Calculated properties

| Compound | Space group | Case | Method | Remark | Plasma energy of the conductivity under 0.5 eV by DMFT [eV] |
|---|---|---|---|---|---|
| Sr3Ni2O5 | Immm | - | r2SCAN+DMFT at 600 K with no U on the anions, paramagnetic, from the conductivity under 0.5 eV | - | 1.12 |
| InWO4 | P2/c, #13 | double counting: following, bands: r2scan, kelvin: 600, wavelength: 633 | r2SCAN+DMFT at 600 K with no U on the anions, paramagnetic, from the conductivity under 0.5 eV | - | 2.56 |
| HfTiN | Cmmm, #65 | - | r2SCAN+DMFT at 600 K with no U on the anions, paramagnetic, from the conductivity under 0.5 eV | - | 4.07 |
| Zr3Mn4Ge4 | Immm, #71 | - | r2SCAN+DMFT at 600 K with a fixed double counting, paramagnetic, from the conductivity under 0.5 eV | - | 3.26 |
| Tb2Co2Tl | Cmmm, #65 | - | r2SCAN+DMFT at 600 K with a fixed double counting, paramagnetic, from the conductivity under 0.5 eV | - | 4.29 |
| Fe2Co2Al | R-3m | - | r2SCAN+DMFT at 600 K with a fixed double counting, paramagnetic, from the conductivity under 0.5 eV | - | 4.13 |
| Heusler Co2TiAl | - | double counting: fixed, kelvin: 600, wavelength: 365 | r2SCAN+DMFT at 600 K with a fixed double counting, paramagnetic, from the conductivity under 0.5 eV | - | 3.38 |
| CoO2 | C2/m, #12 | - | PBEsol+DMFT at 600 K with no U on the anions, paramagnetic, from the conductivity under 0.5 eV | as a metal, which may be false | 2.15 |
| Ti3N2 | Immm | - | r2SCAN+DMFT at 600 K with no U on the anions, paramagnetic, from the conductivity under 0.5 eV | - | 4.24 |
| MnCoAl2 | I4/mmm | double counting: fixed, bands: r2scan, kelvin: 600, wavelength: 5000 | r2SCAN+DMFT at 600 K with a fixed double counting, paramagnetic, from the conductivity under 0.5 eV | - | 3.93 |
| Mn2GaGe | I4mm | - | r2SCAN+DMFT at 600 K with a fixed double counting, paramagnetic, from the conductivity under 0.5 eV | - | 3.19 |
| epsilon-Ti2N | - | - | r2SCAN+DMFT at 600 K with no U on the anions, paramagnetic, from the conductivity under 0.5 eV | - | 4.01 |
| Ba3MgIr2O9 | P63/mmc | double counting: following, kelvin: 600, wavelength: 633 | r2SCAN+DMFT at 600 K with no U on the anions, paramagnetic, from the conductivity under 0.5 eV | - | 2.43 |
| Mn2Ge | Fmmm, #69 | double counting: fixed, bands: r2scan, kelvin: 600, wavelength: 5000 | r2SCAN+DMFT at 600 K with a fixed double counting, paramagnetic, from the conductivity under 0.5 eV | - | 3.72 |
| Mn3CoSi4 | R3, #146 | - | r2SCAN+DMFT at 600 K with a fixed double counting, paramagnetic, from the conductivity under 0.5 eV | - | 2.77 |
| Heusler Co2NbSn | - | double counting: fixed, bands: r2scan, kelvin: 600, wavelength: 5000 | r2SCAN+DMFT at 600 K with a fixed double counting, paramagnetic, from the conductivity under 0.5 eV | - | 3.11 |